Computed values

| Compound | Space group | Method | Calculated least direct gap [eV] | Calculated band gap with spin-orbit coupling [eV] | measured |
|---|---|---|---|---|---|
| SrO | Pm-3m | HSE | 4.39 | 4.33 | SrO (Fm-3m): band gap = 6.0 eV; SrO (NaCl structure, Fm-3m): smallest direct gap = 5.79 eV (2 K, at X) |